Computed values

Calculations on Ti on Si's site near the interface of nitrided SiO2 on the polar faces of 4H-SiC (3.1 Å from interface 1 into the 4H-SiC, Si-face (0001) 4H-SiC in contact with nitrided SiO2) with HSE (remark: one site in one model) yield a thermodynamic charge-state transition energy (0/-1) measured from the valence band top of 4H-SiC of 2.72 eV.